Calculated properties

With r2SCAN+rVV10 on rev-vdW-DF2 geometries, we obtain for an ordered monolayer of the thiol C7H8S (R-SH → RS* + ½ H2, R = benzyl) on bare RuAl(110) (3.19 molecules per nm², 2 per cell) (remark: not checked against measurements; r2SCAN+rVV10's magnetism here may be an artefact; a ring has leant over, and binds through its carbons) an energy of reaction per attached molecule starting from the unfunctionalised substrate and the gas (negative if downhill) of -2.99 eV.

With r2SCAN+rVV10 on rev-vdW-DF2 geometries, we obtain for an ordered monolayer of the thiol C12H26S (R-SH → RS* + ½ H2, R = dodecyl) on clean Ti(0001) (surface density 5.39 molecules per nm², 2 in each cell) (remark: not checked against measurements; r2SCAN+rVV10's magnetism here may be an artefact; without spin, though the layer may be magnetic) an energy of reaction per attached molecule starting from the unfunctionalised substrate and the gas (negative if downhill) of -3.98 eV.

With rev-vdW-DF2, we obtain for an ordered monolayer of the phosphonic acid C11H25O4P (R-PO(OH)2 → RPO3H* + ½ H2, R = 11-hydroxyundecyl) on clean Ta(110) (surface density 5.21 molecules per nm², 2 in each cell) (remark: not checked against measurements) an energy of reaction per attached molecule starting from the unfunctionalised substrate and the gas (negative if downhill) of -3.82 eV, a monolayer formation energy per unit area from the uncoated surface and the gas (negative if favourable) of -19.9 eV/nm² and a substrate workfunction (WF) before SAM deposition of 5.02 eV.

Calculations on an ordered monolayer of the alcohol C4H10O (R-OH → RO* + ½ H2, R = butyl) on bare TiN(100) (3.2 molecules per nm², 2 per cell) with r2SCAN+rVV10 on rev-vdW-DF2 geometries (remark: not checked against measurements) yield an energy of reaction per attached molecule starting from the unfunctionalised substrate and the gas (negative if downhill) of -1.82 eV and a substrate workfunction (WF) before SAM deposition of 2.79 eV.

With r2SCAN+rVV10 on rev-vdW-DF2 geometries, we obtain for an ordered monolayer of the alcohol C8H18O (R-OH → RO* + ½ H2, R = octyl) on clean Cu(100) (surface density 3.94 molecules per nm², 1 in each cell) (remark: not checked against measurements) an energy of reaction per attached molecule starting from the unfunctionalised substrate and the gas (negative if downhill) of -1.21 eV and a substrate workfunction (WF) before SAM deposition of 4.66 eV.

Calculations on an ordered monolayer of the phosphonic acid C7H9O3P (R-PO(OH)2 → RPO3H* + H*, R = benzyl, H* on a surface anion) on clean monoclinic WO₃(001) (surface density 3.69 molecules per nm², 2 in each cell) with rev-vdW-DF2 (remark: not checked against measurements; protons moved, so the layer isn't quite the equation's product) yield an energy of reaction per attached molecule starting from the unfunctionalised substrate and the gas (negative if downhill) of -2.36 eV and a monolayer formation energy per unit area from the uncoated surface and the gas (negative if favourable) of -8.7 eV/nm².

With r2SCAN+rVV10 on rev-vdW-DF2 geometries, we obtain for an ordered monolayer of the phosphonic acid C12H27O3P (R-PO(OH)2 → RPO3* + H2, R = dodecyl) on clean Pt(111) (surface density 4.28 molecules per nm², 2 in each cell) (remark: not checked against measurements) an energy of reaction per attached molecule starting from the unfunctionalised substrate and the gas (negative if downhill) of -1.01 eV and a substrate workfunction (WF) before SAM deposition of 5.84 eV.

With r2SCAN+rVV10 on rev-vdW-DF2 geometries, we obtain for an ordered monolayer of C6H6O (R-OH → RO* + ½ H2, R = phenyl) on clean Al(111) (surface density 3.63 molecules per nm², 1 in each cell) (remark: not checked against measurements; a thicker slab binds a little more weakly) an energy of reaction per attached molecule starting from the unfunctionalised substrate and the gas (negative if downhill) of -1.32 eV.

With BEEF-vdW on rev-vdW-DF2 geometries, we obtain for an ordered monolayer of C6H6O (R-OH → RO* + ½ H2, R = phenyl) on clean Mo(110) (surface density 4.09 molecules per nm², 2 in each cell) (remark: not checked against measurements; a ring has leant over, and binds through its carbons) an energy of reaction per attached molecule starting from the unfunctionalised substrate and the gas (negative if downhill) of -1.40 eV.

Calculations on an ordered monolayer of the carboxylic acid C12H25NO2 (R-COOH → RCOO* + H*, R = 11-aminoundecyl, H* on a surface anion) on adsorbate-free rutile-type TiO₂(110) (surface density 5.23 molecules per nm², 2 in each cell) with r2SCAN+rVV10 on rev-vdW-DF2 geometries (remark: not checked against measurements; sensitive to the slab's thickness; not every molecule is bonded to the surface; protons moved, so the layer isn't quite the equation's product) yield an energy of reaction per attached molecule starting from the unfunctionalised substrate and the gas (negative if downhill) of -2.45 eV.

Calculations on an ordered monolayer of the carboxylic acid C7H6O2 (R-COOH → RCOO* + ½ H2, R = phenyl) on bare Rh(111) (4.02 molecules per nm², 2 per cell) with optB88-vdW on rev-vdW-DF2 geometries (remark: not checked against measurements) yield an energy of reaction per attached molecule starting from the unfunctionalised substrate and the gas (negative if downhill) of -1.41 eV.

With r2SCAN+rVV10 on rev-vdW-DF2 geometries, we obtain for an ordered monolayer of the alcohol C10H5F17O (R-OH → RO* + ½ H2, R = 1H,1H,2H,2H-perfluorodecyl) on clean Ir(111) (surface density 2.24 molecules per nm², 1 in each cell) (remark: not checked against measurements; a thicker slab probably binds a little more strongly) an energy of reaction per attached molecule starting from the unfunctionalised substrate and the gas (negative if downhill) of -0.80 eV.

Calculations on an ordered monolayer of the thiol C18H38S (R-SH → RS* + ½ H2, R = octadecyl) on bare CoSi2(111), ending in a Si-Co-Si trilayer (4.1 molecules per nm², 2 per cell) with rev-vdW-DF2 (remark: not checked against measurements) yield an energy of reaction per attached molecule starting from the unfunctionalised substrate and the gas (negative if downhill) of -2.82 eV, a monolayer formation energy per unit area from the uncoated surface and the gas (negative if favourable) of -11.5 eV/nm² and a substrate workfunction (WF) before SAM deposition of 5.32 eV.

With rev-vdW-DF2, we obtain for an ordered monolayer of the phosphonic acid C12H27O3P (R-PO(OH)2 → RPO3H* + ½ H2, R = dodecyl) on bare WC(0001), ending in W (surface density 4.55 molecules per nm², 1 in each cell) (remark: not checked against measurements) an energy of reaction per attached molecule starting from the unfunctionalised substrate and the gas (negative if downhill) of -3.86 eV, a monolayer formation energy per unit area from the uncoated surface and the gas (negative if favourable) of -17.6 eV/nm² and a substrate workfunction (WF) before SAM deposition of 5.15 eV.

Calculations on an ordered monolayer of the amine C4H11N (R-NH2 → RNH2*, R = butyl) on bare Au(111) (4.58 molecules per nm², 1 per cell) with BEEF-vdW on rev-vdW-DF2 geometries (remark: not checked against measurements; without the herringbone reconstruction) yield an energy of reaction per attached molecule starting from the unfunctionalised substrate and the gas (negative if downhill) of -0.44 eV and a substrate workfunction (WF) before SAM deposition of 5.34 eV.

Calculations on an ordered monolayer of the carboxylic acid C3H6O2 (R-COOH → RCOO* + ½ H2, R = ethyl) on pristine NiAl(110) (surface density 3.46 molecules per nm², 2 in each cell) with optB88-vdW on rev-vdW-DF2 geometries (remark: not checked against measurements) yield an energy of reaction per attached molecule starting from the unfunctionalised substrate and the gas (negative if downhill) of -1.82 eV.